First-principles data

formula, space group, system, functional, density of states N(E) averaged over approximately EF ± 0.4 eV [states/eV per atom], energy relative to the unstrained structure [meV atom⁻¹], avg. in-plane stress (+ = tension) [GPa]
Ni₃RuY₄, "I4/mmm, #139", +1.5% biaxial strain in the (001) plane, PBEsol, 0.626, 4.056, 2.486